DFT results

crystal & space group & system & method & result \\
\hline
RhNaK$_{2}$Cl$_{6}$ & P$\bar{3}$m1 & - & r²SCAN+rVV10 & electron effective mass in the ab plane 1.1 m₀; electron mass parallel to the c-axis 14 m₀ \\
NiRe$_{2}$O$_{8}$·4H$_{2}$O & P$\bar{1}$ & - & r²SCAN+U+rVV10 & E$_{f}$ -1.40 eV/atom \\
Sn$_{3}$IrCa & I4mm & 119Sn Mössbauer effect & DFT (r2SCAN) & mean IS (vs. CaSnO$_{3}$ or SnO$_{2}$) 2.05 mm/s \\
Fe$_{4}$TaHf & F$\bar{4}$3m & - & DFT (r2SCAN) & smallest iron–iron separation d$_{min}$ 2.45 angstrom; shortest Hf–Fe bond length 2.88 angstrom; shortest Ta–Fe bond length 2.88 angstrom \\
Al$_{6}$Sr$_{13}$Ge$_{8}$O & C2/m & - & DFT (r2SCAN) & average Bader charge of Sr 1.35 e; average Bader charge of Al 0.40 e; average Bader charge of Ge -2.31 e; average Bader charge of O -1.54 e \\
bismuth scandate & C2/m & - & DFT (r2SCAN) & Bader volume averaged over Bi sites 19.7 Å³; Bader volume averaged over Sc sites 8.6 Å³; Bader volume averaged over O sites 14.4 Å³ \\
C$_{26}$H$_{24}$Cl$_{2}$CoN$_{4}$O$_{8}$ & P$\bar{1}$ & - & r²SCAN+rVV10 & Bader volume averaged over N sites 15.0 Å³; Bader volume averaged over H sites 4.7 Å³; Bader volume averaged over Co sites 9.1 Å³; Bader volume averaged over C sites 9.8 Å³; Bader volume averaged over O sites 16.6 Å³; Bader volume averaged over Cl sites 32.8 Å³ \\
YbAuGaAl2 & I4mm & - & DFT (r2SCAN) & ε′(633 nm) 2.5; Im(ε) at 633 nm 19 \\